Simulation summary

HSE06 on r2SCAN+rVV10 geometries gives polar o-Hf₀.₅Zr₀.₅O₂ with 3.12% of the cations replaced by Be and 1.56% of the O sites left vacant as compensation ((111) thin film, 0% epitaxial strain, one Zr₁₆Hf₁₅BeO₆₃ SQS supercell, lowest unconstrained path found for ferroelectric switching of 32 f.u.) a calculated band gap (at the transition state) of 5.53 eV.

r2SCAN+rVV10//rev-vdW-DF2 predicts that CH₃O(ads) → HCHO(ads) + H(ads) on HfN(100) with mixed Hf/N termination (remark: not checked against measurements) has a reaction energy (each species adsorbed separately) of 0.05 eV.

HSE06 on r2SCAN geometries predicts that an O atom (bonded to 2 In and 1 Zn; 3.58 Å from the defect) at interstitial H (charge -1; as H on metal; nearest metals Zn at 1.7 Å, Zn at 2.0 Å, In at 2.0 Å, In at 2.8 Å and Zn at 3.3 Å) in amorphous In-Zn oxide (In:Zn = 1:2) (remark: such values missed their lab check; a learned potential made the glass; it may ionize in a larger cell; usually not the lowest form at this charge) has a quadrupole coupling C_Q of ¹⁷O of 4.72 MHz.

PBEsol (partly with r2SCAN force constants) + T-matrix and Boltzmann transport gives a K-on-Zn substitution in wurtzite zinc(II) oxide (q = -1, defect density 1×10²⁰ cm⁻³, without phonon-carrier scattering, orientational average) (remark: the same calculation in r2SCAN missed its lab check on dopants that give free carriers; the defect's scattering is probably a little low) a lattice thermal conductivity at 200 K of 43.4 W/(m K), a lattice thermal conductivity at 400 K of 22.5 W/(m K) and a lattice thermal conductivity at 600 K of 14.8 W/(m K).

r2SCAN+rVV10 gives the band of the O-C stretch of CH3 bonded to O (one mode per cell) at the reacting site after the step O-H* + SiMe3(OMe) → O-SiMe2(OMe)* + CH4 on amorphous SiO2 with 4.1 OH per nm² (1.5 nm² cell) (remark: such values missed their lab check in r2SCAN+rVV10; one small patch, and a learned potential made the glass; the product may have lower forms) a harmonic wavenumber of 1054 cm-1.

rev-vdW-DF2 with HSE06 band edges gives a Bi-on-Sb substitution in zinc-blende gallium antimonide (space group F-43m) (atoms exchanged with reservoirs of the pure elements) (remark: an unsure finite-size correction; not checked against measurements) a formation energy with Fermi level in mid gap of 0.44 eV and a most stable charge with Fermi level in mid gap of 0.00 e.

r2SCAN gives a Zn atom (bonded to 3 O; to 4 O without the defect; 2.32 Å from the defect) at an O vacancy (charge 0; the missing O was bonded to 1 In and 2 Zn; nearest metals Zn at 1.7 Å, In at 1.8 Å, Zn at 2.3 Å, Zn at 3.4 Å and Zn at 3.5 Å) in amorphous In-Zn mixed oxide with a molar In-to-Zn ratio of 1:1 (remark: such values missed their lab check; a learned potential made the glass; the structure isn't a minimum in HSE06) a quadrupole coupling C_Q of ⁶⁷Zn of 45.1 MHz and a field-gradient asymmetry η of 0.45.

harmonic transition-state theory on RPBE//rev-vdW-DF2 predicts that the reaction SiCl3N(CH3)2* → SiCl2N(CH3)2* + Cl* on Si-terminated Mo5Si3(110) (remark: the saddle is mainly another motion than the bond's breaking) has a log10 of the backward rate constant in s⁻¹ (300 °C, per site at unit coverages) of -0.7 and a log10 of the reaction probability per collision from the gas (300 °C) of -16.7.

optB88-vdW//rev-vdW-DF2 gives surface AlH(CH₃)₂ splitting into AlH(CH₃) and CH₃, all adsorbed, on Al/Sc-terminated Al₃Sc(111) precovered with 4.3 N(CH₃)₂ per nm² (simulation cell of 1.16 nm² in the surface plane) (remark: this method puts whole depositions too far uphill; the layer rearranges into a higher form than its reference, and a lower one may exist) a reaction energy (each species adsorbed separately) of -0.04 eV.

harmonic transition-state theory on r2SCAN+rVV10//rev-vdW-DF2 predicts that the elementary step H₂O* + O* → 2OH* on RuAl(110) with mixed Al/Ru termination (remark: the same calculation in rev-vdW-DF2 missed its lab check on barriers; the slab's lower magnetic state isn't used) has a log10 of the forward rate constant in s⁻¹ (200 °C, per site at unit coverages) of 9.5, a log10 of the forward rate constant in s⁻¹ (300 °C, per site at unit coverages) of 9.9, a log10 of the forward rate constant in s⁻¹ (400 °C, per site at unit coverages) of 10.1 and a log10 of the backward rate constant in s⁻¹ (300 °C, per site at unit coverages) of 8.4.

rev-vdW-DF2 with spin-orbit coupling gives parallel-stacked bilayer MgCl₂ (AbC AbC) (stacking listed bottom to top, anions in uppercase) (remark: not checked against measurements) a valence band maximum relative to the vacuum above (at 0.21 of the way from Γ to K) of -8.297 eV, a share of the valence band maximum on layer 1 from the bottom of 50 %, a share of the valence band maximum on layer 2 from the bottom of 50 %, a conduction band minimum relative to the vacuum above (at Γ) of -2.562 eV, a share of the conduction band minimum on layer 1 from the bottom of 50 % and a share of the conduction band minimum on layer 2 from the bottom of 50 %.

RPBE on r2SCAN geometries gives a Li-on-Al substitution in purple gold (space group Fm-3m) (remark: not checked against measurements) a solution energy (against bulk Li and bulk Al) of -0.02 eV.